DFT results

r²SCAN run on Ge₃C in P6₃mc, neutral Ge-on-C antisite (Ge_C), cell size N_atoms = 32 finished: near-Fermi-level density of states (DOS, window half-width ≈ 0.4 eV) = 0.120 states/eV per atom
PBEsol run on Ta₃Ge₂Si₄ in C2, neutral Ge-on-Ta antisite (Ge_Ta) (10-fold site), cell size N_atoms = 27 finished: near-Fermi-level density of states (DOS, window half-width ≈ 0.4 eV) = 0.324 states/eV per atom
PBE run on LiOs₂AgO₆ (lithium osmium silver oxide) in R32, B on the O site (B_O) (next to 1 Li and 2 Os), 1-in-24 replacement finished: near-Fermi-level density of states (DOS, window half-width ≈ 0.4 eV) = 0.522 states/eV per atom
PBEsol run on ZrSnTe₁₀ (zirconium tin telluride), two-dimensional (2D) nanosheet finished: near-Fermi-level density of states (DOS, window half-width ≈ 0.4 eV) = 0.406 states/eV per atom
BLYP run on AgAl3 in Cmmm, In substituting for Al (next to 4 Ag and 8 Al), 1 in 24 finished: near-Fermi-level density of states (DOS, window half-width ≈ 0.4 eV) = 0.334 states/eV per atom
PBE run on Ti₃CN₂ in P3̄m1, S on the N site (S_N), 1-in-8 replacement finished: near-Fermi-level density of states (DOS, window half-width ≈ 0.4 eV) = 0.384 states/eV per atom
PBEsol run on NiS (nickel sulfide) in P3̄m1, neutral S-on-Ni antisite (S_Ni), cell size N_atoms = 36 finished: near-Fermi-level density of states (DOS, window half-width ≈ 0.4 eV) = 0.745 states/eV per atom
PBEsol run on Ta2Si3C5 in R3m, Ga substituting for Si (site 3 of 3), 16.7% Ga finished: near-Fermi-level density of states (DOS, window half-width ≈ 0.4 eV) = 0.268 states/eV per atom
r²SCAN run on WMo5 in P2/m, Ta substituting for W, 25% Ta finished: near-Fermi-level density of states (DOS, window half-width ≈ 0.4 eV) = 0.516 states/eV per atom
revTPSS run on WSiC2 in R3m finished: near-Fermi-level density of states (DOS, window half-width ≈ 0.4 eV) = 0.399 states/eV per atom
r²SCAN run on intermetallic IrCoNiAl₃ in P4mm finished: near-Fermi-level density of states (DOS, window half-width ≈ 0.4 eV) = 0.297 states/eV per atom, spin polarisation near the Fermi level = 19.96 %, maximum spin magnetic moment on a single atom = 0.793 Bohr magnetons
PBE run on intermetallic Fe₃Co₂Ni in P4/mmm, (001) biaxial strain, ε∥ = -3% finished: near-Fermi-level density of states (DOS, window half-width ≈ 0.4 eV) = 0.997 states/eV per atom, spin polarisation near the Fermi level = -70.51 %, maximum spin magnetic moment on a single atom = 2.758 Bohr magnetons
PBEsol run on intermetallic TiMo₇ in Cmmm, Ta on the Ti site (Ta_Ti), 1-in-4 replacement finished: near-Fermi-level density of states (DOS, window half-width ≈ 0.4 eV) = 0.535 states/eV per atom
r²SCAN run on Sr₂Ni₂SiGe in Pmm2 finished: near-Fermi-level density of states (DOS, window half-width ≈ 0.4 eV) = 0.786 states/eV per atom
PBEsol run on Ti₄NbN₅ (titanium niobium nitride) in C2/m finished: near-Fermi-level density of states (DOS, window half-width ≈ 0.4 eV) = 0.419 states/eV per atom
MS2 run on intermetallic RhCuAl₄ in I422 finished: near-Fermi-level density of states (DOS, window half-width ≈ 0.4 eV) = 0.419 states/eV per atom
r²SCAN run on ordered In₀.₅Ga₀.₅P in R3̄m, neutral In-site vacancy (V_In), cell size N_atoms = 28 finished: near-Fermi-level density of states (DOS, window half-width ≈ 0.4 eV) = 0.502 states/eV per atom
LDA (VWN) run on TiW₂TaSi₄ (titanium tungsten tantalum silicide) in Pmm2, Zn on the Si site (Zn_Si) (next to 6 Si, 2 Ta, 1 Ti and 3 W), 25% Zn doping finished: near-Fermi-level density of states (DOS, window half-width ≈ 0.4 eV) = 0.611 states/eV per atom
PBEsol run on Nb₆AlSb (niobium aluminum antimonide) in Pm3̄, Pb on the Al site (Pb_Al), 12.5% Pb doping (remark: doubtful) finished: near-Fermi-level density of states (DOS, window half-width ≈ 0.4 eV) = 0.982 states/eV per atom
PBE run on AlIn in R-3m (remark: doubtful: the k-mesh, or the interpolation on it, may be too coarse) finished: near-Fermi-level density of states (DOS, window half-width ≈ 0.4 eV) = 0.346 states/eV per atom
rVV10 run on VMo₃Te₅S₃ in Pm finished: near-Fermi-level density of states (DOS, window half-width ≈ 0.4 eV) = 0.488 states/eV per atom, energy of mixing ΔE_mix (reference states: VMo₃Te₈ and VMo₃S₈, both in space group Pm) = 11.11 meV atom⁻¹
r²SCAN run on intermetallic Ni₄AuCuSn₂ in R3̄m, Al on the Sn site (Al_Sn), 1-in-8 replacement finished: near-Fermi-level density of states (DOS, window half-width ≈ 0.4 eV) = 0.524 states/eV per atom
PBE run on ordered Sn₀.₁₂₅Ge₀.₆₂₅Si₀.₂₅ in Cm, In on the Ge site (In_Ge) (site 2 of 3), 5% In doping (remark: doubtful) finished: near-Fermi-level density of states (DOS, window half-width ≈ 0.4 eV) = 0.122 states/eV per atom
r2SCAN+D3(BJ)-ATM run on pyrite-type PtSb₂, Si on the Sb site (Si_Sb), 1-in-32 replacement finished: near-Fermi-level density of states (DOS, window half-width ≈ 0.4 eV) = 0.151 states/eV per atom